DFT results

* AlN (aluminum nitride) (space group P63mc, no. 186), ordered alloy with Sc on 1 of 4 Al sites, wurtzite, charge-neutral Al3ScN4 cell, space group P3m1, Sc occupying entire (0001) planes, (10-10)[-12-10] shear with all other stress components relaxed: DFT-r2SCAN (remark: on a k-mesh that may miss the band edges) calculated band gap (from the highest filled to the lowest empty level, so zero if the guest adds carriers, at 0% shear strain) 3.43 eV, calculated band gap (from the highest filled to the lowest empty level, so zero if the guest adds carriers, at 1.4% shear strain) 3.43 eV, calculated band gap (from the highest filled to the lowest empty level, so zero if the guest adds carriers, at 3.5% shear strain) 3.44 eV, calculated band gap (from the highest filled to the lowest empty level, so zero if the guest adds carriers, at 7% shear strain) 3.47 eV, calculated band gap (from the highest filled to the lowest empty level, so zero if the guest adds carriers, at 10.5% shear strain) 3.47 eV, calculated band gap (from the highest filled to the lowest empty level, so zero if the guest adds carriers, at 14% shear strain) 3.47 eV
* Σ29 (423)[11-2] symmetric tilt grain boundary in diamond-cubic Si: DFT-HSE06 (remark: from thin grains and few k-points, so it can be tenths of an eV off) calculated band gap 1.45 eV, highest occupied level relative to the bulk valence band maximum -0.09 eV, lowest empty level relative to the bulk conduction band minimum 0.23 eV
* monoclinic HfO2 with a (013) twin boundary: DFT-r2SCAN (remark: from thin grains and few k-points, so it can be tenths of an eV off; a lower structure may exist; may depend on the cell's size) calculated band gap 4.31 eV
* Σ9 (221)[1-10] symmetric tilt grain boundary in rock-salt MgO: DFT-HSE06 (remark: from thin grains and few k-points, so it can be tenths of an eV off) calculated band gap 4.44 eV, highest occupied level relative to the bulk valence band maximum 0.70 eV, lowest empty level relative to the bulk conduction band minimum -1.39 eV